Within ωB97M-V//ωB97X-D3(BJ), gaseous RuI(CO)3 (name: tricarbonyliodoruthenium) (remark: not checked against measurements; probably a little low, as the bonds to iodine come out too short) is found to have an electron affinity at the fixed neutral geometry of 2.46 eV and a VDE of the anion of 3.46 eV.
Within r2SCAN-D4//ωB97X-D3(BJ), gaseous CHCl (name: chloromethylene) (remark: not checked against measurements; a ground state's spin is unsure) is found to have an electron affinity at the fixed neutral geometry of 0.98 eV.
Within B2GP-PLYP-D3(BJ)//ωB97X-D3(BJ), gaseous Ti(OEt)2 (name: diethoxotitanium) (remark: not checked against measurements; spin-contaminated) is found to have an electron affinity at the fixed neutral geometry of 0.32 eV, an adiabatic EA of 0.41 eV and a VDE of the anion of 0.42 eV.
Within B2GP-PLYP-D3(BJ)//ωB97X-D3(BJ), gaseous Mo(EtCp)2 (name: bis(ethylcyclopentadienyl)molybdenum) (remark: not checked against measurements) is found to have an electron affinity at the fixed neutral geometry of 0.45 eV, an adiabatic EA of 0.79 eV and a VDE of the anion of 0.90 eV.
gaseous Si3Cl8 (name: octachlorotrisilane) was studied in B2GP-PLYP-D3(BJ)//ωB97X-D3(BJ) (remark: not checked against measurements), where its electron affinity at the fixed neutral geometry equals 0.39 eV and its VDE of the anion equals 2.70 eV.
gaseous CuClBr (name: bromochlorocopper) was studied in r2SCAN-D4//ωB97X-D3(BJ) (remark: not checked against measurements; the double hybrid and the other functionals disagree), where its electron affinity at the fixed neutral geometry equals 3.72 eV, its adiabatic EA equals 3.72 eV and its VDE of the anion equals 3.85 eV.
gaseous PtF (name: platinum monofluoride) was studied in r2SCAN-D4//ωB97X-D3(BJ) (remark: not checked against measurements), where its electron affinity at the fixed neutral geometry equals 2.48 eV and its adiabatic EA equals 2.53 eV.
gaseous GaFI2 (name: fluorodiiodogallium) was studied in B2GP-PLYP-D3(BJ)//ωB97X-D3(BJ) (remark: not checked against measurements; probably a little low, as the bonds to iodine come out too short), where its electron affinity at the fixed neutral geometry equals 0.71 eV and its VDE of the anion equals 2.96 eV.
gaseous Mo(MeCp)(CO)2 (name: dicarbonyl(methylcyclopentadienyl)molybdenum) was studied in ωB97M-V//ωB97X-D3(BJ) (remark: not checked against measurements), where its electron affinity at the fixed neutral geometry equals 1.26 eV, its adiabatic EA equals 1.43 eV and its VDE of the anion equals 1.80 eV.
Within ωB97M-V//ωB97X-D3(BJ), gaseous Ir(C2H4) (name: (ethylene)iridium) (remark: not checked against measurements; unsure, as CCSD(T) disagrees; spin-contaminated) is found to have an electron affinity at the fixed neutral geometry of 0.41 eV.
gaseous Ni(MeCp) (name: (methylcyclopentadienyl)nickel) was studied in PBE0-D3(BJ)//ωB97X-D3(BJ) (remark: not checked against measurements), where its electron affinity at the fixed neutral geometry equals 0.68 eV.
Within PBE0-D3(BJ)//ωB97X-D3(BJ), gaseous FeCp(CO)2 (name: dicarbonyl(cyclopentadienyl)iron) (remark: not checked against measurements; the double hybrid and the other functionals disagree) is found to have an electron affinity at the fixed neutral geometry of 0.68 eV, an adiabatic EA of 1.12 eV and a VDE of the anion of 1.29 eV.
Within r2SCAN-D4//ωB97X-D3(BJ), gaseous Ni(MeCp)F (name: fluoro(methylcyclopentadienyl)nickel) (remark: not checked against measurements; the double hybrid and the other functionals disagree) is found to have an electron affinity at the fixed neutral geometry of 0.85 eV, an adiabatic EA of 1.02 eV and a VDE of the anion of 1.66 eV.
gaseous RuO4 (name: ruthenium tetroxide) was studied in r2SCAN-D4//ωB97X-D3(BJ) (remark: not checked against measurements), where its electron affinity at the fixed neutral geometry equals 2.24 eV and its adiabatic EA equals 2.83 eV.
Within B2GP-PLYP-D3(BJ)//ωB97X-D3(BJ), gaseous CHBr (name: bromomethylene) (remark: not checked against measurements; a ground state's spin is unsure) is found to have an electron affinity at the fixed neutral geometry of 1.19 eV and an adiabatic EA of 1.48 eV.
Within PBE0-D3(BJ)//ωB97X-D3(BJ), gaseous WS (name: tungsten monosulfide) (remark: not checked against measurements; a ground state's spin is unsure) is found to have an electron affinity at the fixed neutral geometry of 1.51 eV, an adiabatic EA of 1.63 eV and a VDE of the anion of 1.75 eV.
gaseous GaHI (name: hydridoiodogallium) was studied in B2GP-PLYP-D3(BJ)//ωB97X-D3(BJ) (remark: not checked against measurements; probably a little low, as the bonds to iodine come out too short), where its electron affinity at the fixed neutral geometry equals 1.46 eV and its VDE of the anion equals 2.48 eV.
gaseous As2 (name: diarsenic) was studied in ωB97M-V//ωB97X-D3(BJ) (remark: not checked against measurements), where its electron affinity at the fixed neutral geometry equals 0.74 eV, its adiabatic EA equals 0.88 eV and its VDE of the anion equals 0.98 eV.
Within B2GP-PLYP-D3(BJ)//ωB97X-D3(BJ), gaseous Ru(CO)3(NH3) (name: amminetricarbonylruthenium) (remark: not checked against measurements; an electronic state is unsure) is found to have an electron affinity at the fixed neutral geometry of 0.35 eV.
Within ωB97M-V//ωB97X-D3(BJ), gaseous Sc(OH) (name: hydroxoscandium) (remark: not checked against measurements; spin-contaminated) is found to have an electron affinity at the fixed neutral geometry of 0.31 eV, an adiabatic EA of 0.48 eV and a VDE of the anion of 0.60 eV.
gaseous LaF (name: lanthanum monofluoride) was studied in CCSD(T)//ωB97X-D3(BJ) (remark: not checked against measurements), where its electron affinity at the fixed neutral geometry equals 0.82 eV, its adiabatic EA equals 0.81 eV and its VDE of the anion equals 0.92 eV.
gaseous SnH2I (name: dihydridoiodotin) was studied in r2SCAN-D4//ωB97X-D3(BJ) (remark: not checked against measurements; probably a little low, as the bonds to iodine come out too short), where its electron affinity at the fixed neutral geometry equals 1.83 eV and its VDE of the anion equals 2.91 eV.
gaseous SiOI2 (name: diiodooxosilicon) was studied in r2SCAN-D4//ωB97X-D3(BJ) (remark: not checked against measurements), where its electron affinity at the fixed neutral geometry equals 0.93 eV, its adiabatic EA equals 2.31 eV and its VDE of the anion equals 3.12 eV.
gaseous Mo(NtBu)(NMe2) (name: (tert-butylimido)(dimethylamido)molybdenum) was studied in r2SCAN-D4//ωB97X-D3(BJ) (remark: not checked against measurements), where its electron affinity at the fixed neutral geometry equals 0.42 eV, its adiabatic EA equals 0.50 eV and its VDE of the anion equals 0.48 eV.
gaseous GeCl2I2 (name: dichlorodiiodogermane) was studied in r2SCAN-D4//ωB97X-D3(BJ) (remark: not checked against measurements; probably a little low, as the bonds to iodine come out too short), where its electron affinity at the fixed neutral geometry equals 1.52 eV and its VDE of the anion equals 3.34 eV.
gaseous GaH2I (name: dihydridoiodogallium) was studied in CCSD(T)//ωB97X-D3(BJ) (remark: not checked against measurements; probably a little low, as the bonds to iodine come out too short), where its electron affinity at the fixed neutral geometry equals 0.41 eV and its VDE of the anion equals 1.82 eV.
gaseous Fe(C2Me2)(CO)3 (name: (2-butyne)tricarbonyliron) was studied in B2GP-PLYP-D3(BJ)//ωB97X-D3(BJ) (remark: not checked against measurements; the double hybrid and the other functionals disagree; spin-contaminated), where its electron affinity at the fixed neutral geometry equals 0.11 eV, its adiabatic EA equals 0.24 eV and its VDE of the anion equals 0.58 eV.
Within B2GP-PLYP-D3(BJ)//ωB97X-D3(BJ), gaseous Co2(CO)8 (name: dicobalt octacarbonyl) (remark: not checked against measurements; the double hybrid and the other functionals disagree; spin-contaminated) is found to have an electron affinity at the fixed neutral geometry of -0.60 eV.
Within ωB97M-V//ωB97X-D3(BJ), gaseous GeBrI2 (name: bromodiiodogermyl radical) (remark: not checked against measurements; probably a little low, as the bonds to iodine come out too short) is found to have an electron affinity at the fixed neutral geometry of 3.01 eV and a VDE of the anion of 4.15 eV.
Within ωB97M-V//ωB97X-D3(BJ), gaseous MnO2 (name: manganese dioxide) (remark: not checked against measurements) is found to have an electron affinity at the fixed neutral geometry of 2.25 eV and an adiabatic EA of 2.54 eV.
gaseous RuCl4 (name: ruthenium tetrachloride) was studied in CCSD(T)//ωB97X-D3(BJ) (remark: not checked against measurements; a ground state's spin is unsure; spin-contaminated), where its electron affinity at the fixed neutral geometry equals 2.92 eV.
gaseous TaOI (name: iodooxotantalum) was studied in ωB97M-V//ωB97X-D3(BJ) (remark: not checked against measurements; a ground state's spin is unsure; probably a little low, as the bonds to iodine come out too short), where its electron affinity at the fixed neutral geometry equals 1.85 eV.